Computed values

| crystal | case | method | remark | ⁶⁷Zn quadrupolar coupling constant C_Q [MHz] |
|---|---|---|---|---|
| InGaZnO4 in the amorphous phase | Zn atom (bonded to 4 O; 3.51 Å from the defect) at interstitial H (charge -1; as a hydroxyl; nearest metals Ga at 2.4 Å, Zn at 2.6 Å, In at 2.8 Å, Ga at 3.1 Å and Zn at 3.3 Å) | LAK on r2SCAN geometries | such values missed their lab check; a learned potential made the glass; metals trap two of the electrons, and in HSE06 such forms are almost never as stable as charge +1; includes a lasting rearrangement of the glass | 33.0 |